Computed values

cubic nickel [#225], one chlorine atom captured by a single vacancy, FM by r2SCAN on rescaled RPBE geometries (remark: not checked against measurements; this functional tends to overestimate metals' moments) → log10 of the vacancies per host atom needed to trap half of the Cl (100 °C) -58.9, log10 of the vacancies per host atom needed to trap half of the Cl (400 °C) -33.6, log10 of the vacancies per host atom needed to trap half of the Cl (800 °C) -21.9
cubic trinickel aluminide [#221], Cl bound to the Al vacancy by r2SCAN+rVV10 on rescaled r2SCAN geometries (remark: not checked against measurements; run without spin, though r2SCAN would give the crystal moments; the small cell strains the interstitial, raising its energy) → log10 of the vacancies per host atom needed to trap half of the Cl (100 °C) -54.8, log10 of the vacancies per host atom needed to trap half of the Cl (400 °C) -31.0, log10 of the vacancies per host atom needed to trap half of the Cl (800 °C) -20.0
cubic ruthenium aluminide [#221], Cl bound to the Ru vacancy by r2SCAN (remark: not checked against measurements) → log10 of the vacancies per host atom needed to trap half of the Cl (100 °C) -49.8, log10 of the vacancies per host atom needed to trap half of the Cl (400 °C) -28.5, log10 of the vacancies per host atom needed to trap half of the Cl (800 °C) -18.6
trigonal ditantalum nitride [#162], Cl bound to the N vacancy, minimum-energy site among the crystallographically distinct N positions by RPBE on rescaled r2SCAN geometries (remark: not checked against measurements; the lowest interstitial has a host atom off its site, which may take a high barrier to reach) → log10 of the vacancies per host atom needed to trap half of the Cl (100 °C) -31.5, log10 of the vacancies per host atom needed to trap half of the Cl (400 °C) -17.6, log10 of the vacancies per host atom needed to trap half of the Cl (800 °C) -11.1
cubic IrAl [#221], Cl bound to the Al vacancy by r2SCAN (remark: not checked against measurements; the real crystal is probably full of vacancies, unlike this ideal one; the small cell strains the interstitial, raising its energy) → log10 of the vacancies per host atom needed to trap half of the Cl (100 °C) -54.6, log10 of the vacancies per host atom needed to trap half of the Cl (400 °C) -30.3, log10 of the vacancies per host atom needed to trap half of the Cl (800 °C) -19.1
tetragonal Ru₂Al₃ [#139], Cl bound to the Ru vacancy by r2SCAN (remark: not checked against measurements) → log10 of the vacancies per host atom needed to trap half of the Cl (100 °C) -41.5, log10 of the vacancies per host atom needed to trap half of the Cl (400 °C) -23.3, log10 of the vacancies per host atom needed to trap half of the Cl (800 °C) -14.8
orthorhombic titanium disilicide [#70], Cl bound to the Si vacancy by r2SCAN+rVV10 on rescaled r2SCAN geometries (remark: not checked against measurements) → log10 of the vacancies per host atom needed to trap half of the Cl (100 °C) -67.4, log10 of the vacancies per host atom needed to trap half of the Cl (400 °C) -37.4, log10 of the vacancies per host atom needed to trap half of the Cl (800 °C) -23.5
cubic cobalt aluminide [#221], Cl bound to the Co vacancy by r2SCAN+rVV10 on rescaled r2SCAN geometries (remark: not checked against measurements; run without spin, though r2SCAN would give the crystal moments; the small cell strains the interstitial, raising its energy) → log10 of the vacancies per host atom needed to trap half of the Cl (100 °C) -55.1, log10 of the vacancies per host atom needed to trap half of the Cl (400 °C) -31.0, log10 of the vacancies per host atom needed to trap half of the Cl (800 °C) -19.9
Rh [Fm-3m], Cl trapped at a vacancy by RPBE on rescaled r2SCAN geometries (remark: not checked against measurements; the small cell strains the interstitial, raising its energy) → log10 of the vacancies per host atom needed to trap half of the Cl (100 °C) -56.2, log10 of the vacancies per host atom needed to trap half of the Cl (400 °C) -32.1, log10 of the vacancies per host atom needed to trap half of the Cl (800 °C) -21.0
cubic tantalum monocarbide [#225], Cl bound to the Ta vacancy by PBEsol on rescaled r2SCAN geometries (remark: not checked against measurements; the small cell strains the interstitial, raising its energy) → log10 of the vacancies per host atom needed to trap half of the Cl (100 °C) -72.9, log10 of the vacancies per host atom needed to trap half of the Cl (400 °C) -40.7, log10 of the vacancies per host atom needed to trap half of the Cl (800 °C) -25.8
hexagonal tantalum mononitride [#189], Cl bound to the N vacancy by RPBE on rescaled r2SCAN geometries (remark: not checked against measurements; the small cell strains the interstitial, raising its energy) → log10 of the vacancies per host atom needed to trap half of the Cl (100 °C) -43.9, log10 of the vacancies per host atom needed to trap half of the Cl (400 °C) -24.2, log10 of the vacancies per host atom needed to trap half of the Cl (800 °C) -15.0
cubic titanium mononitride [#225], Cl bound to the N vacancy by r2SCAN (remark: not checked against measurements; the small cell strains the interstitial, raising its energy) → log10 of the vacancies per host atom needed to trap half of the Cl (100 °C) -94.0, log10 of the vacancies per host atom needed to trap half of the Cl (400 °C) -51.7, log10 of the vacancies per host atom needed to trap half of the Cl (800 °C) -32.1
AuAl2 [Fm-3m], Cl trapped at a vacancy of Au by r2SCAN (remark: not checked against measurements; it has a very soft mode at the vacancy, so its vibrations are rough) → log10 of the vacancies per host atom needed to trap half of the Cl (100 °C) -40.1, log10 of the vacancies per host atom needed to trap half of the Cl (400 °C) -22.6, log10 of the vacancies per host atom needed to trap half of the Cl (800 °C) -14.5
CuAl2 [I4/mcm], Cl trapped at a vacancy of Cu by PBEsol on rescaled r2SCAN geometries (remark: not checked against measurements) → log10 of the vacancies per host atom needed to trap half of the Cl (100 °C) -10.1, log10 of the vacancies per host atom needed to trap half of the Cl (400 °C) -6.3, log10 of the vacancies per host atom needed to trap half of the Cl (800 °C) -4.6
cubic tantalum metal [#229], one chlorine atom captured by a single vacancy by r2SCAN (remark: not checked against measurements) → log10 of the vacancies per host atom needed to trap half of the Cl (100 °C) -42.1, log10 of the vacancies per host atom needed to trap half of the Cl (400 °C) -23.7, log10 of the vacancies per host atom needed to trap half of the Cl (800 °C) -15.2
cubic OsAl [#221], Cl bound to the Os vacancy by r2SCAN (remark: not checked against measurements) → log10 of the vacancies per host atom needed to trap half of the Cl (100 °C) -62.3, log10 of the vacancies per host atom needed to trap half of the Cl (400 °C) -35.3, log10 of the vacancies per host atom needed to trap half of the Cl (800 °C) -22.8
cubic rhodium aluminide [#221], Cl bound to the Al vacancy by r2SCAN+rVV10 on rescaled r2SCAN geometries (remark: not checked against measurements; the small cell strains the interstitial, raising its energy) → log10 of the vacancies per host atom needed to trap half of the Cl (100 °C) -61.4, log10 of the vacancies per host atom needed to trap half of the Cl (400 °C) -34.1, log10 of the vacancies per host atom needed to trap half of the Cl (800 °C) -21.5